DFT results

compound  space group  system  method  remark  result
Ti2TaFe  P4/mmm, tetragonal  neutral Ti-on-Ta antisite defect (Ti_Ta), 32-site supercell  DFT-HSE06  -  density of states within about 0.4 eV of the Fermi level 0.561 states/eV per atom
Mg7TiH16  Fm-3m  neutral Mg vacancy (site 2 of 2), 24-atom cell  rMS-RPBEl  -  density of states within about 0.4 eV of the Fermi level 0.117 states/eV per atom; net spin moment of the cell 0.780 μB; largest spin moment on one atom 0.592 μB
Y3Al4Ge2  P31m  neutral Al-on-Ge antisite, 27-atom cell  DFT-PBEsol  doubtful: the average over energy may be far from the value at the Fermi level itself, and can even change the other way  density of states within about 0.4 eV of the Fermi level 0.436 states/eV per atom
CoB  Cmcm, orthorhombic  -  HISS  -  density of states within about 0.4 eV of the Fermi level 0.152 states/eV per atom
Ba3NbTi2O9  P-3m1  -  DFT-r2SCAN  -  density of states within about 0.4 eV of the Fermi level 0.208 states/eV per atom
NbIrCo4  F-43m  neutral Co vacancy, 24-atom cell  r²SCAN+rVV10  -  density of states within about 0.4 eV of the Fermi level 0.919 states/eV per atom; spin polarisation near the Fermi level -50.88 %; net spin moment of the cell 27.05 μB; largest spin moment on one atom 1.924 μB
ZrPdNiSn  F-43m, cubic  neutral Ni-on-Sn antisite defect (Ni_Sn), 32-site supercell  DFT-r2SCAN  -  density of states within about 0.4 eV of the Fermi level 0.529 states/eV per atom
GaAlSb2  C222, orthorhombic  Te-on-Sb substitution (Te_Sb), 6.25% Te doping  rev-vdW-DF2  -  density of states within about 0.4 eV of the Fermi level 0.393 states/eV per atom